Computed values

Crystal & Space group & System & Method & Result \\
\hline
ZnAl2Se4 & Fd-3m & electrons & HSE06+SOC & Seebeck coefficient S at T = 900 K and doping concentration 1e+18 cm⁻³ -618 uV/K; Seebeck coefficient S at T = 900 K and doping concentration 1e+19 cm⁻³ -421 uV/K; Seebeck coefficient S at T = 900 K and doping concentration 1e+20 cm⁻³ -232 uV/K; Seebeck coefficient S at T = 900 K and doping concentration 1e+21 cm⁻³ -82 uV/K \\
orthorhombic Cs$_{2}$MnVSe$_{4}$ & No. 70 & - & r2SCAN meta-GGA & Néel point 25 K; MFA critical temperature T$_{c}$ 251 K; paramagnetic Curie–Weiss temperature 16 K; magnon energy bandwidth 218 meV \\